Calculations on a C atom (bonded to 3 H and C) of intact adsorbed SiMe3(OEt) on dehydrated amorphous SiO$_{2}$ with strained, exposed Si sites and 1.4 free OH/nm² (adsorbed at an areal density of 0.69/nm²) with HSE06 ΔSCF on r2SCAN+rVV10 geometries (remark: its lab check passed, but had no case like this; one small patch, and a learned potential made the glass; the surface is metastable, as it has a lower form) yield a core-level C 1s binding energy (from the vacuum level of the adsorbate-free surface, calibrated to one measured line) of 291.07 eV.